Q: What does r²SCAN+rVV10 give for Na$_2$Ba$_4$C$_{12}$H$_7$ [P$\bar{3}$m1]?
A: The ⟨γ⟩_Wulff is 0.68 J m-2, the proportion of the equilibrium particle surface occupied by the dominant facet type is 69 %, the degree of flatness of the equilibrium particle shape is 4.34, the elongation of the Wulff shape is 1, the particle sphericity from the Wulff construction is 0.66 and the nanoparticle formation energy (size 5 nm) is -0.198 eV per atom.

Q: What does r²SCAN+rVV10 give for Cd$_7$GdHg$_7$LiSe$_8$Te$_8$ [P1]?
A: The shear modulus is 12 GPa and the Young's modulus is 32 GPa.

Task: estimate the r²SCAN result for C$_6$Pt$_2$Ti$_7$ [P$\bar{3}$m1].
Answer: volume per atom 11 Å^3/atom

Task: estimate the PBEsol, with faces that a learned potential relaxed and DFT didn't result for WC-type MoN [P-6m2] (face: (0 0 1)).
Answer: formation energy of a 5 nm nanoparticle from MLIP-relaxed slabs (no DFT relaxation) -0.317 eV per atom